[r2SCAN] amorphous InGaZnO4 of low density (5.24 g/cm³), Ga atom (bonded to 4 O; 2.91 Å from the defect) at an O vacancy holding one H (charge -1; as H on metal; the missing O was bonded to 2 Ga and 1 Zn; nearest metals Zn at 1.5 Å, Ga at 1.7 Å, Ga at 2.1 Å, In at 3.3 Å and In at 3.8 Å) (remark: not checked against measurements; a learned potential made the glass; metals trap two of the electrons, and in HSE06 such forms are almost never as stable as charge +1; without the cell's charged background, about 0.2 eV higher per unit of positive charge; with the core hole its sign may differ): initial-state ΔBE(Ga 1s) vs. the Ga mean in the defect-free film = -0.04 eV, ΔE_B(Ga 1s, initial state) with respect to the same site in the defect-free cell = -0.07 eV
[r2SCAN] am-Ga2O3, Ga atom (neighbours O at 1.86, 1.87, 1.88 and 1.90 Å; nearest metal Ga at 2.89 Å; 2.11 Å from the defect) at an O vacancy (charge +2; the missing O was bonded to 3 Ga; nearest metals Ga at 1.9 Å, Ga at 2.0 Å, Ga at 2.1 Å, Ga at 2.7 Å and Ga at 2.9 Å) (remark: not checked against measurements; a learned potential made the glass; without the cell's charged background, about 0.2 eV higher per unit of positive charge; with the core hole its sign may differ): initial-state ΔBE(Ga 1s) vs. the Ga mean in the defect-free film = 0.60 eV, ΔE_B(Ga 1s, initial state) with respect to the same site in the defect-free cell = 0.39 eV